r²SCAN + one-dimensional multiphonon theory with HSE06 coupling run on β-silicon nitride, point defect As_N, 3-coordinate N site, mean N–Si bond length 1.74 Å, spin-only moments 0 μB (charge 0) and 1 μB (charge -1) (remark: one charge is never the lowest (negative U); other routes probably dominate; such values missed their lab check badly, and real capture can be far faster) finished: direct multiphonon capture cross-section at 300 K (hole capture at charge -1) = 3.6e-24 cm²
DD-r²SCAN + one-dimensional multiphonon theory with HSE06 coupling run on baddeleyite-type hafnium oxide, point defect F_O, 3-coordinate O site, mean O–Hf bond length 2.08 Å, spin-only moments 1 μB (charge 0) and 0 μB (charge -1) (remark: a lower electronic state was found; near or past the s-wave limit, so it only shows fast capture; such values missed their lab check badly, and real capture can be far faster) finished: direct multiphonon capture cross-section at 300 K (electron capture at charge 0) = 3.4e-14 cm²
HISS + one-dimensional multiphonon theory with HSE06 coupling run on wurtzite gallium nitride, point defect Os_Ga, spin state with total moment 2 μB for defect charge +3 and 1 μB for defect charge +2 (remark: the repulsion is overstated; such values missed their lab check badly, and real capture can be far faster) finished: direct multiphonon capture cross-section at 300 K (hole capture at charge +2) = 1.6e-20 cm²